According to r2SCAN-D4//ωB97X-D3(BJ), the fragmentation of gaseous TiCl(OH)3 into TiCl(OH)2 and OH⁻ upon electron capture (remark: not checked against measurements) has a thermochemical threshold at 0 K of 3.02 eV. According to r2SCAN on r2SCAN+rVV10 geometries, adsorbed atomic N on adsorbate-free Ir (111) facet (coverage 0.98 per nm²) has a WF after adsorption of 5.59 eV. According to PBE0-D3(BJ)/SMD//B3LYP-D4, the aqueous cleavage of the Si-Si bond of Si(SiH3)2(OH)-SiH3 (a cluster model of silicon) by F⁻ (3 further explicit waters, etchant at 1 mol/L, associative path) (remark: this method missed its lab check) has a G(reactant complex) − G(separated reactants) at 25 °C of 16.1 kJ/mol, a free energy of the Si–F bond-forming transition state TS1 relative to the isolated reactants at 25 °C of 51.9 kJ/mol, a Gibbs free energy of the intermediate (adduct) relative to the separated reactants at 25 °C of 49.0 kJ/mol, a TS2 free energy referenced to the infinitely separated reactants (Si–Si bond rupture and H transfer, 25 °C) of 77.1 kJ/mol and a ΔG_PC relative to isolated reactants (T = 25 °C) of -31.5 kJ/mol. At the harmonic transition-state theory on RPBE//rev-vdW-DF2 level, the loss of one H atom from adsorbed CHCHCHCHCH to the Ni(111) surface, leaving CHCHCCHCH* and H* shows a log10 of the forward rate coefficient in s⁻¹ at 200 °C of 10.1, a log10 of the forward rate coefficient in s⁻¹ at 300 °C of 10.7, a log10 of the forward rate coefficient in s⁻¹ at 400 °C of 11.1 and a base-10 logarithm of the per-site reverse rate constant in s⁻¹ at 300 °C and unit coverages of 8.4. At the ωB97M-V/SMD//B3LYP-D4 with 12 explicit outer waters level, the [Sr(HPO4)(H2O)7] species in an aqueous medium (square antiprismatic, singlet, ligand bound by 1 phosphoryl O, protonated at phosphoryl O; ligand, in any protonation state: phosphate) shows a sum of IAO charges on the outer-shell water molecules of -0.08 e. At the HSE level, Ag on Sn's site in Zn2SnO4 (space group P4122) shows a zero-phonon line (ZPL) for electron capture at q = 0 of 1.72 eV, a structural relaxation energy after a defect of charge 0 captures an electron of 1.09 eV, an average phonon energy for electron capture in charge state 0 of 67 meV, a lower-bound Huang-Rhys factor for capture of an electron by the defect with charge 0 of 16.2 and a classical barrier for electron capture by multiphonon emission at a center of charge 0 of 0.09 eV. At the r2SCAN molecular dynamics level, one impact of a neutral 6.8 eV Xe atom on uncovered Pt(111) substrate (incident at 45° from the normal, on a line that passes 1.09 Å from Pt at the top and 1.00 Å from Pt at the top, slab at 0 K) (remark: not checked against measurements; one trajectory, not a mean) shows an outgoing kinetic energy of the scattered xenon projectile of 3.59 eV, an E_f/E_i of the scattered Xe of 52.8 %, a θ_out of reflected Xe w.r.t. the surface normal of 55 ° and an angle between the incident and final velocities of the scattered Xe of 82 °. At the RPBE + a Boltzmann size-effect model level, RhTe (space group P63/mmc) (averaged over orientations, single crystal with fully diffuse surfaces) (remark: not checked against measurements; its bulk resistivity comes from a calculation that missed its lab check) shows a 295 K resistivity of a square nanowire, 5 nm × 5 nm cross-section of 45.7 uOhm cm, a 295 K resistivity of a square nanowire, 10 nm × 10 nm cross-section of 35.2 uOhm cm, a 295 K resistivity of a square nanowire, 20 nm × 20 nm cross-section of 30.2 uOhm cm and a 295 K resistivity of a square nanowire, 50 nm × 50 nm cross-section of 27.4 uOhm cm.